- the reaction Ru(EtCp)(dmpd)* → Ru(CH3C(CH)CHC(CH2)CH3)(EtCp)* + H* on Ru(0001) precovered with 0.6 (EtCp) per nm², 1.59 nm² cell, dmpd: 2,4-dimethylpentadienyl: RPBE//rev-vdW-DF2 ΔETS relative to the clean surface (gas-phase reference for both) 0.29 eV
- the reaction CH3N(CH)NH* → CH3N(CH)N* + H* on Pt(111): rev-vdW-DF2 (remark: not checked against measurements) reaction energy relative to isolated adsorbed species, without coadsorbate interactions 0.21 eV
- freestanding Hf₀.₅Zr₀.₅O₂ membrane with (001) faces and 6 cation layers, derived from the monoclinic P21/c polymorph, Hf and Zr in alternate planes, with 1 × (3 O replaced by 2 N) on each face per 27 Å² cell: one-shot HSE06 on r2SCAN+rVV10 orbitals and geometries (remark: not checked against measurements; the k-mesh can miss a band edge) ionization potential (IP) at the face with the higher vacuum level 7.09 eV, lower of the two faces' vacuum levels minus the valence band edge energy 7.02 eV, higher-vacuum-level-side electron affinity 3.01 eV, electron affinity of the surface with the lower vacuum level 2.93 eV, calculated energy band gap (counting any surface states) 4.08 eV
- Lu₃Cu₃Ga₈ (#71), r2SCAN structure, axes a < b < c: PBEsol + Boltzmann transport with a constant relaxation time (remark: the same calculation in r2SCAN missed its lab check on Hall coefficients for a constant mean free path; the mean Hall coefficient's sign depends on the scattering that is assumed) ordinary low-field Hall coefficient RH for B ∥ a at 295 K (negative for electrons) -0.664 ×10⁻¹⁰ m³/C, ordinary Hall effect (OHE) coefficient in a weak b-axis magnetic field at 295 K (negative for electrons) -3.53 ×10⁻¹⁰ m³/C, low-field ordinary Hall coefficient RH at 295 K for B ∥ c 7.76 ×10⁻¹⁰ m³/C, 295 K ordinary Hall coeff. (low field, avg. over directions, − for electrons, + for holes) 1.19 ×10⁻¹⁰ m³/C
- ClO + F⁺ dissociation channel of isolated ClOF⁺: ωB97M-V//ωB97X-D3(BJ) (remark: not checked against measurements) 0 K dissociation energy 8.32 eV
- amorphous TiO₂ surface bearing 4.1 OH groups per nm², reaction O-H* + HfCl4 → O-HfCl3* + HCl at a full inhibitor layer of butylphosphonic acid (bound by BuPO3H2 + OH* → PC4H10O3* + H2O; 3.4 per nm²), less one molecule per cell,, 1.46 nm² cell: rev-vdW-DF2//r2SCAN+rVV10 (remark: not checked against measurements; one patch of a glass that a learned potential made; the reference layer relaxed to a lower form) reaction energy including product desorption, relative to the separated reactants 1.20 eV
- tetragonal (P42/nmc) Hf0.5Zr0.5O2 with Sr on 3.12% of the cation sites and compensating vacancies on 1.56% of the O sites, clamped to the polar phase's (111) plane at -1% biaxial strain, in its own lowest orientation, one quasi-random Zr16Hf15SrO63 cell: r²SCAN (remark: not checked against measurements; the tetragonal cell is distorted, and is tetragonal only on average) average ion-clamped dielectric constant ε∞ 4.84
- interstitial Cl in amorphous Ga-Zn oxide (Ga:Zn = 5:1), at a site where it rests at charge -1 as a chloride ion, with Cl bonded to Ga at 2.42 Å, Zn at 2.52 Å, Fermi level at the conduction band minimum, against ½Cl2: HISS (remark: a learned potential made the glass; not checked against measurements; one site in one model) formation energy in charge state -1 -1.29 eV
- [Zn(C₂H₇O₇P₂)(H₂O)₄]+ in aqueous media, octahedral, singlet, ligand bound by 2 phosphoryl O, protonated at alcohol O and phosphoryl O ×3; ligand, in any protonation state: 1-hydroxyethane-1,1-diphosphonate: B3LYP-D4/C-PCM with no outer waters O–H bond length of the H with the most positive partial charge 0.976 Å, zero-point energy (ZPE) 572.0 kJ mol⁻¹, number of atoms coordinated to Zn 6
- BMe3 adsorbed on Si(100)-(2×1), with one H on each dimer atom, coverage 0.85 per nm², intact: rev-vdW-DF2//r2SCAN+rVV10 (remark: not checked against measurements) adsorption energy (negative if bound) -0.29 eV
- CO₂ on clean amorphous InGaZnO₄, coverage 0.86 per nm², intact: HSE06-D3//r2SCAN+rVV10 (remark: not checked against measurements; one small patch, and a learned potential made the glass; a bond of the surface opens) adsorption energy (negative if bound) -1.34 eV
- loss of one I atom from adsorbed Ti(NH₃)I₃ to the N/Ti-terminated TiN(100) surface, leaving Ti(NH₃)I₂* and I*: RPBE//rev-vdW-DF2 (remark: this method puts whole depositions too far uphill) reaction energy relative to isolated adsorbed species, without coadsorbate interactions 0.21 eV
- first transition state in the aqueous cleavage of the Si-O bond of Si(OH)3-OSn(OH)3 (a cluster model of a silicate of Sn) by OH⁻, 3 further explicit waters, etchant at 1 mol/L, associative path; at this point: Si-O forms and 2 H transfers: ωB97M-V/SMD//B3LYP-D4 Wiberg bond index of the Si–O bond to the leaving group 0.62, IAO charge on the central Si atom 1.86 e, IAO charge q(O) of the leaving atom -0.92 e, WBI of the forming Si–O bond 0.44
- wet-etch step in which HF in water breaks the Si-Ge bond of the SiGe cluster model Si(GeH₃)F₂-GeH₃, 3 further explicit waters, etchant at 1 mol/L, associative path: ωB97M-V/C-PCM//B3LYP-D4 (remark: this method missed its lab check) Gibbs free energy of association of the separated reactants into the reactant complex at 25 °C 25.9 kJ mol⁻¹, ΔG‡(TS1) vs. separated reactants (Si–F formation + H transfer, 25 °C) 35.7 kJ mol⁻¹, Gibbs energy change from the separated reactants to the first intermediate (adduct) at 25 °C 28.4 kJ mol⁻¹, Gibbs energy at 25 °C of the second transition state, where the silicon–germanium bond breaks, referenced to infinitely separated reactants 76.2 kJ mol⁻¹, G(INT2) − G(separated reactants) at 25 °C (bond broken, new group on the center) 67.8 kJ mol⁻¹, Gibbs free energy change from the separated reactants to the product complex at 25 °C -64.7 kJ mol⁻¹
- beta-Si₃N₄ (#176), Sb_N center, charge +1, spin 1/2, on the N site with 3 Si at a mean 1.74 Å, about Cs symmetry, nucleus: N with 3 Si at 1.68 to 1.73 Å, 3.57 Å from the atom with the most spin: PBEsol on HSE06 geometries (remark: this charge is never the stable one) ¹⁴N isotropic hyperfine coupling constant 8.07 MHz, b(¹⁴N) in A∥ = a + 2b 1.01 MHz, e²Qq/h (¹⁴N) -1.95 MHz, Voronoi spin population of the atom 0.026 electrons
- [Cu(OH)(H₂O)₅]+ in aqueous media, octahedral, doublet: B3LYP-D4/C-PCM with 12 explicit outer waters Cu–O(H) bond length (avg.) 1.937 Å, average Cu–Ow bond distance 2.235 Å, mean H-bond count with outer waters (solute as donor) 11, mean number of HOH···solute hydrogen bonds from the outer waters 5